DFT results

Task: estimate the r2SCAN+rVV10 result for CO2 on β-Si3N4(0001) with 6.0 F and 6.0 NH per nm² (adsorbed as the whole molecule, 0.67 per square nanometre).
Answer: closest-contact distance between adsorbate O and surface H atoms not bonded to each other 2.38 Å and largest change in d(C–O) from the free to the adsorbed molecule 0.003 Å